[r²SCAN] hexagonal Fe3InGe2 (P6/mmm, No. 191): density of states at the Fermi energy = 0.35 per eV per atom
[r²SCAN+rVV10] monoclinic SrLa2Br8 (C2/m, No. 12): calculated smallest direct band-gap energy Eg,dir = 3.52 eV